Calculated properties

crystal, symmetry, case, method, remark, result
VW2GeSi5, #42, -, DFT (PBEsol), -, bulk modulus 209 GPa
RbK2I3, #71, "(100) slab, 10.0 Å film", DFT-LDA, -, VBM depth below vacuum 5.55 eV
Sr4NiS6, R-3c, -, DFT (PBEsol), -, hole effective mass (harmonic mean over directions) 0.665 m_0
Mo3GaB3, #44, -, SevenNet-0 (machine-learned potential), doubtful: the cell and its end members may not have kept one structure, excess enthalpy over a mechanical mixture of Immm Mo3B4 and Immm Mo3Ga4 -37.22 meV atom⁻¹